TPSS predicts that tetragonal Mg₃BeAs₂O in P4/mmm, tetragonal has a N(E) within ~0.2 eV of EF of 0.083 states/eV per atom.
DFT-LDA gives triclinic HgGaI₄ in P-1, triclinic (remark: without LO-TO splitting) a maximum zone-center phonon frequency (no LO-TO splitting) of 246 cm-1.